* CuNbN2 (space group R-3m): HSE06+SOC ni(600 K) 8e+14 per cm³, ni(900 K) 8e+16 per cm³